DFT results

ZrHgS2 (R-3m, rhombohedral), (11-20) slab, 3.6 Å film; BLYP (remark: doubtful: it includes the strain energy of another functional's geometry); E_surf 0.3 J m⁻²
SnSeS (Pc, monoclinic); r²SCAN+D3(BJ); enthalpy of formation -0.4 eV/atom
Ti3Nb2C2N3 (I4/mmm, tetragonal), (110) slab, 8.6 Å film; r2SCAN meta-GGA; E_surf 1.5 J m⁻²
Co2AlSi2 (P-3m1, trigonal), (10-10) slab, 13.5 Å film; HSE06 hybrid DFT; calculated band gap 0.0 eV
TiZn3 (P63/mmc), (0001) surface, 6.4 Å film; r2SCAN meta-GGA; WF 4.2 eV
HfZr3S3Se5 (Cm), Bi substituting for Zr (next to 2 S and 4 Se), 1 in 6; TASK (remark: doubtful); cell spin magnetic moment 0.123 Bohr magnetons; max. atomic spin moment ms 0.016 Bohr magnetons
Rh2B (Pnnm, orthorhombic), (001) slab, 7.9 Å film; rev-vdW-DF2; WF 5.3 eV
RbAg2PS2Se2 (C2, monoclinic), Zn(Ag) center, 1 in 8; HSE06 hybrid DFT (remark: doubtful: it includes the strain energy of another functional's geometry); energy of substitution 0.5 eV
Sb2AsSe2 (C2/m), Bi substituting for Sb (3-fold site), 1 in 12; OFR2 (remark: doubtful: it includes the strain energy of another functional's geometry); energy of substitution -0.1 eV
ZrCuAl (P-6m2); r²SCAN+SOC; enthalpy of formation -0.4 eV/atom
BaPd2Ga (R-3m, rhombohedral), (11-20) slab, 8.8 Å film; HSE06 hybrid DFT; calculated band gap 0.0 eV
La2YIrO7 (Ama2, orthorhombic); r²SCAN+rVV10 (remark: doubtful: it includes the strain energy of another functional's geometry); enthalpy of mixing ΔH_mix from the Cmcm end members La3IrO7 and Y3IrO7 -8.319 meV atom⁻¹
MgZr3N4 (I4/mmm, tetragonal), P(N) center (next to 2 Mg and 4 Zr), 1 in 20; DFT-LDA; average DOS within approximately ±0.4 eV of the Fermi level 0.224 states/eV per atom
ScVSb, (001) film, about 13 Å thick (on the ordered crystal's own axes), with Zr for the outermost Sc; PBEsol+DMFT; maximum PM-phase persistent d-shell moment 0.769 Bohr magnetons; largest unscreened (instantaneous) d-shell local moment 2.145 Bohr magnetons; quasiparticle mass renormalisation 1.438
Sr3Sn2O7 (Cmcm, orthorhombic), Ag(Sn) center, 1 in 8; DFT (PBEsol); cell spin magnetic moment 1 Bohr magnetons; max. atomic spin moment ms 0.315 Bohr magnetons
Ba5Sr4Ca4 (P-1, triclinic), Y(Sr) center, 1 in 8; HSE06 hybrid DFT; average DOS within approximately ±0.4 eV of the Fermi level 1.173 states/eV per atom
KInTe2 (I4/mcm, tetragonal); HSE06 hybrid DFT; calculated maximum bandgap in the neighbourhood of the Fermi energy 1.817 eV; calculated E_LUMO − E_HOMO 1.817 eV
ZrWMoS6 (Cm, monoclinic), two-dimensional crystal, 2 layers; HSE06+D3; energy of cleavage 0.3 J m⁻²
trigonal elemental selenium (P3_121, trigonal), Al(Se) center, 3.7% Al; r²SCAN+D3(BJ); c 5.000 Å; avg. dopant–NN distance (2 neighbors) 2.492 Å; volume change per atom -5.057 %
Zr6Mn7 (R-3m, rhombohedral), (10-11) slab, 12.5 Å film; HSE06 hybrid DFT (remark: doubtful: it includes the strain energy of another functional's geometry); E_surf 2.2 J m⁻²
Ti3Ge2 (P4/mbm, tetragonal), neutral Ge(Ti) center (4-fold site), 30-atom cell; OFR2; average DOS within approximately ±0.4 eV of the Fermi level 0.710 states/eV per atom
La4Ag6CuNi (Fmm2, orthorhombic); MACE-MPA-0 (machine-learned potential) (remark: doubtful: the cell and its end members may not have kept one structure); enthalpy of mixing ΔH_mix from the Pmm2 end members La2Ag3Cu and La2Ag3Ni 0.297 meV atom⁻¹
NaZr2AsTe2 (R-3m, rhombohedral), neutral Vac(As) center, 24-atom cell; DFT (PBEsol); average DOS within approximately ±0.4 eV of the Fermi level 0.425 states/eV per atom
UFe2B6 (Immm, orthorhombic), neutral B(i) center, 27-atom cell, from the pure elements; PET-OMat-S (machine-learned potential); formation energy E_f 3.4 eV